First-principles data

HSE06 run on Ir2CoPt (space group P4mm) (remark: doubtful) finished: magnetic moment = 0.47 μ_B/atom
r2SCAN run on La1 Mg2 Zn2, film with its surfaces parallel to the (100) planes, film thickness ~9 Å, plane indexed on the ordered lattice, Ce replacing the outermost La atoms (remark: doubtful: the cell isn't fully relaxed) finished: magnetic moment = 0.21 μ_B/atom
PBEsol run on Fe4 Ru1 V5 (space group P4/mmm, No. 123) finished: magnetic moment = 0.35 μ_B/atom
PBEsol run on (1 0 0) Fe4 Ni5 surface (space group I4/mmm, No. 139), 15.0 Å thick layer finished: magnetic moment = 1.56 μ_B/atom
HSE03 run on (1 1 0) Co5 Mn1 surface (space group P4/mmm, No. 123), 3.4 Å thick layer finished: magnetic moment = 2.32 μ_B/atom
HISS run on Al1 Co1 Rh1 Ru1 (space group P3m1, No. 156) finished: magnetic moment = 0.85 μ_B/atom
LDA run on (1 0 0) Co1 Ni2 Zn1 surface (space group I4/mmm, No. 139), 5.3 Å thick layer finished: magnetic moment = 0.63 μ_B/atom
AM05 run on Co3Cu (space group R-3m), (11-20) surface, 6.1 Å film finished: magnetic moment = 1.29 μ_B/atom